Relaxed structures from a DFT study of SiH3 adsorbed on bare monoclinic ZrO2(-111)

They can include metastable forms and reference structures, such as a clean host or a free molecule. Learned potentials proposed many of the starting structures, and made any amorphous part.

A slab (H3O72SiZr36, net moment 1 μB), relaxed in r2SCAN+rVV10 with the first 36 atoms held:
112
Lattice="11.9703 0 0 -4.9808 11.1149 0 0 0 26" pbc="T T F"
O 8.003 3.232 5
O 2.352 6.937 5
O -3.298 10.642 5
O 10.682 0.442 5.446
O 5.032 4.147 5.446
O -0.619 7.852 5.446
O 4.436 0.532 5.537
O -1.214 4.237 5.537
O 5.106 7.942 5.537
O 8.232 0.659 5.926
Zr 9.528 2.347 5.899
O 2.582 4.364 5.926
Zr 3.877 6.052 5.899
O -3.069 8.069 5.926
Zr -1.773 9.757 5.899
O 1.8 2.027 6.142
O 8.12 5.732 6.142
O 2.47 9.437 6.142
Zr 3.832 2.599 6.155
Zr -1.819 6.304 6.155
Zr 4.501 10.009 6.155
Zr 6.307 0.128 6.431
Zr 0.589 0.353 6.428
Zr 0.657 3.833 6.431
Zr 6.909 4.058 6.428
Zr 6.976 7.538 6.431
Zr 1.258 7.763 6.428
O 5.876 2.143 6.948
O 0.226 5.848 6.948
O 6.546 9.553 6.948
O -0.562 2.257 7.149
O 5.758 5.962 7.149
O 0.108 9.667 7.149
O 8.593 3.098 7.498
O 2.943 6.803 7.498
O -2.708 10.508 7.498
O 3.777 2.959 8.137
O -1.882 6.636 8.143
O 4.442 10.359 8.138
O 6.691 0.215 8.512
O 1.039 3.921 8.519
O 7.363 7.626 8.511
O 0.25 0.303 8.736
O 6.56 4.007 8.737
O 0.909 7.71 8.732
Zr 5.537 2.07 9.051
Zr -0.109 5.772 9.053
Zr 6.208 9.482 9.051
O 4.255 0.468 9.205
O 4.92 7.885 9.21
Zr -0.284 2.288 9.332
O -1.389 4.17 9.279
Zr 6.045 5.997 9.288
Zr 0.393 9.697 9.29
Zr 8.612 3.601 9.521
Zr 2.965 7.312 9.518
Zr -2.681 11 9.491
O 9.719 1.725 9.587
O 4.091 5.431 9.604
O -1.568 9.131 9.583
Zr 8.445 0.128 9.754
Zr 2.801 3.844 9.754
Zr -2.855 7.534 9.76
O 1.821 1.887 10.06
O 8.1 5.593 10.073
O 2.442 9.294 10.065
O 7.29 1.984 10.305
O 1.644 5.688 10.305
O -4.006 9.393 10.298
O 4.557 2.941 10.672
O -1.069 6.681 10.666
O 5.243 10.377 10.665
O 6.064 6.507 11.307
O 0.396 10.187 11.318
O -0.256 2.629 11.372
O -2.413 11.059 11.643
O 8.875 3.641 11.696
O 3.245 7.349 11.662
O 8.079 0.03 11.836
O -3.191 7.47 11.848
O 2.446 3.745 11.858
Zr 1.478 1.751 12.249
Zr 7.669 2.04 12.388
Zr 7.725 5.55 12.381
Zr 2.033 5.762 12.39
Zr 2.106 9.242 12.372
Zr -3.627 9.469 12.384
O 6.519 3.868 12.644
Zr -1.135 7.025 12.646
Zr 4.501 3.302 12.653
O 0.898 7.572 12.681
Zr 5.172 10.723 12.652
O 0.254 0.166 12.777
O 5.745 1.532 12.91
Zr -1.292 3.659 12.893
O 0.11 5.237 12.923
Zr 5.124 7.266 12.902
O 6.428 8.937 12.856
Zr -0.51 10.948 12.927
O 9.544 1.584 13.22
O 3.923 5.365 13.244
O -2.359 5.503 13.338
O -1.752 9.082 13.274
O 3.285 1.741 13.36
O 3.979 9.168 13.359
O 6.641 6.373 13.81
O 1.012 10.073 13.812
O 0.483 2.71 13.904
H 2.132 4.309 15.047
Si 1.057 3.303 15.314
H -0.042 4 16.032
H 1.621 2.225 16.163

A slab (H3O72SiZr36, net moment 1 μB), relaxed in r2SCAN+rVV10 with the first 36 atoms held:
112
Lattice="11.9703 0 0 -4.9808 11.1149 0 0 0 26" pbc="T T F"
O 8.003 3.232 5
O 2.352 6.937 5
O -3.298 10.642 5
O 10.682 0.442 5.446
O 5.032 4.147 5.446
O -0.619 7.852 5.446
O 4.436 0.532 5.537
O -1.214 4.237 5.537
O 5.106 7.942 5.537
O 8.232 0.659 5.926
Zr 9.528 2.347 5.899
O 2.582 4.364 5.926
Zr 3.877 6.052 5.899
O -3.069 8.069 5.926
Zr -1.773 9.757 5.899
O 1.8 2.027 6.142
O 8.12 5.732 6.142
O 2.47 9.437 6.142
Zr 3.832 2.599 6.155
Zr -1.819 6.304 6.155
Zr 4.501 10.009 6.155
Zr 6.307 0.128 6.431
Zr 0.589 0.353 6.428
Zr 0.657 3.833 6.431
Zr 6.909 4.058 6.428
Zr 6.976 7.538 6.431
Zr 1.258 7.763 6.428
O 5.876 2.143 6.948
O 0.226 5.848 6.948
O 6.546 9.553 6.948
O -0.562 2.257 7.149
O 5.758 5.962 7.149
O 0.108 9.667 7.149
O 8.593 3.098 7.498
O 2.943 6.803 7.498
O -2.708 10.508 7.498
O 3.778 2.959 8.136
O -1.882 6.638 8.142
O 4.443 10.361 8.139
O 6.693 0.215 8.512
O 1.038 3.92 8.519
O 7.362 7.626 8.511
O 0.247 0.304 8.74
O 6.561 4.008 8.737
O 0.909 7.71 8.732
Zr 5.538 2.069 9.05
Zr -0.109 5.773 9.052
Zr 6.208 9.483 9.052
O 4.255 0.469 9.203
O 4.921 7.885 9.211
Zr -0.284 2.291 9.332
O -1.391 4.172 9.272
Zr 6.045 5.998 9.288
Zr 0.394 9.697 9.289
Zr 8.613 3.604 9.521
Zr 2.966 7.313 9.518
Zr -2.68 11 9.49
O 9.722 1.727 9.593
O 4.091 5.43 9.601
O -1.567 9.131 9.584
Zr 8.447 0.127 9.756
Zr 2.802 3.844 9.75
Zr -2.855 7.534 9.759
O 1.82 1.885 10.056
O 8.096 5.595 10.072
O 2.443 9.294 10.066
O 7.292 1.984 10.302
O 1.646 5.688 10.299
O -4.005 9.392 10.298
O 4.561 2.944 10.669
O -1.071 6.677 10.665
O 5.244 10.376 10.67
O 6.055 6.499 11.312
O 0.398 10.19 11.315
O -0.242 2.646 11.369
O -2.417 11.058 11.641
O 8.871 3.649 11.694
O 3.25 7.345 11.663
O 8.079 0.029 11.838
O -3.194 7.467 11.847
O 2.444 3.742 11.851
Zr 1.485 1.757 12.251
Zr 7.67 2.043 12.382
Zr 7.723 5.55 12.381
Zr 2.026 5.761 12.383
Zr 2.105 9.242 12.373
Zr -3.628 9.466 12.384
Zr -1.138 7.021 12.646
Zr 4.502 3.299 12.652
O 6.519 3.868 12.655
O 0.894 7.572 12.669
Zr 5.169 10.723 12.658
O 0.256 0.162 12.77
O 5.751 1.529 12.907
Zr -1.287 3.663 12.903
O 0.115 5.232 12.926
Zr 5.121 7.266 12.908
O 6.425 8.933 12.857
Zr -0.509 10.949 12.923
O 9.545 1.594 13.202
O 3.3 1.735 13.34
O 3.889 5.353 13.272
O -2.362 5.505 13.345
O -1.751 9.078 13.267
O 3.977 9.169 13.362
O 6.634 6.37 13.812
O 1.011 10.07 13.811
O 0.451 2.638 13.92
H 11.106 0.969 15.429
Si 0.275 1.926 15.391
H 1.511 1.152 15.697
H 0.067 2.961 16.433

A slab (H3O72SiZr36, net moment 1 μB), relaxed in r2SCAN+rVV10 with the first 36 atoms held:
112
Lattice="11.9703 0 0 -4.9808 11.1149 0 0 0 26" pbc="T T F"
O 8.003 3.232 5
O 2.352 6.937 5
O -3.298 10.642 5
O 10.682 0.442 5.446
O 5.032 4.147 5.446
O -0.619 7.852 5.446
O 4.436 0.532 5.537
O -1.214 4.237 5.537
O 5.106 7.942 5.537
O 8.232 0.659 5.926
Zr 9.528 2.347 5.899
O 2.582 4.364 5.926
Zr 3.877 6.052 5.899
O -3.069 8.069 5.926
Zr -1.773 9.757 5.899
O 1.8 2.027 6.142
O 8.12 5.732 6.142
O 2.47 9.437 6.142
Zr 3.832 2.599 6.155
Zr -1.819 6.304 6.155
Zr 4.501 10.009 6.155
Zr 6.307 0.128 6.431
Zr 0.589 0.353 6.428
Zr 0.657 3.833 6.431
Zr 6.909 4.058 6.428
Zr 6.976 7.538 6.431
Zr 1.258 7.763 6.428
O 5.876 2.143 6.948
O 0.226 5.848 6.948
O 6.546 9.553 6.948
O -0.562 2.257 7.149
O 5.758 5.962 7.149
O 0.108 9.667 7.149
O 8.593 3.098 7.498
O 2.943 6.803 7.498
O -2.708 10.508 7.498
O 3.778 2.959 8.136
O -1.882 6.638 8.142
O 4.443 10.36 8.139
O 6.693 0.215 8.512
O 1.038 3.92 8.518
O 7.362 7.626 8.511
O 0.247 0.304 8.74
O 6.561 4.008 8.737
O 0.909 7.71 8.732
Zr 5.538 2.069 9.05
Zr -0.11 5.773 9.052
Zr 6.208 9.483 9.052
O 4.255 0.469 9.203
O 4.921 7.885 9.211
Zr -0.284 2.291 9.332
O -1.391 4.172 9.273
Zr 6.045 5.997 9.289
Zr 0.394 9.697 9.289
Zr 8.613 3.604 9.521
Zr 2.966 7.313 9.518
Zr -2.68 11 9.49
O 9.722 1.726 9.592
O 4.091 5.43 9.601
O -1.567 9.131 9.584
Zr 8.447 0.127 9.756
Zr 2.802 3.843 9.751
Zr -2.855 7.534 9.76
O 1.82 1.885 10.056
O 8.096 5.595 10.072
O 2.443 9.294 10.066
O 7.292 1.984 10.302
O 1.646 5.687 10.299
O -4.006 9.392 10.298
O 4.561 2.944 10.669
O -1.071 6.678 10.665
O 5.244 10.376 10.669
O 6.055 6.499 11.312
O 0.397 10.19 11.315
O -0.242 2.645 11.37
O -2.418 11.059 11.641
O 8.871 3.648 11.694
O 3.25 7.345 11.663
O 8.079 0.029 11.837
O -3.194 7.467 11.848
O 2.444 3.742 11.851
Zr 1.485 1.757 12.252
Zr 7.671 2.043 12.383
Zr 7.723 5.55 12.381
Zr 2.026 5.76 12.383
Zr 2.105 9.242 12.373
Zr -3.628 9.466 12.384
Zr -1.138 7.021 12.646
Zr 4.502 3.299 12.652
O 6.519 3.867 12.655
O 0.894 7.572 12.669
Zr 5.169 10.723 12.658
O 0.256 0.161 12.773
O 5.751 1.529 12.906
Zr -1.287 3.663 12.903
O 0.115 5.232 12.925
Zr 5.121 7.266 12.908
O 6.425 8.932 12.857
Zr -0.509 10.949 12.924
O 9.546 1.593 13.203
O 3.3 1.734 13.34
O 3.889 5.353 13.272
O -2.362 5.505 13.344
O -1.751 9.078 13.268
O 3.976 9.169 13.362
O 6.634 6.37 13.812
O 1.011 10.07 13.811
O 0.454 2.641 13.92
H 11.114 0.987 15.448
Si 0.282 1.944 15.399
H 1.52 1.175 15.708
H 0.077 2.988 16.432
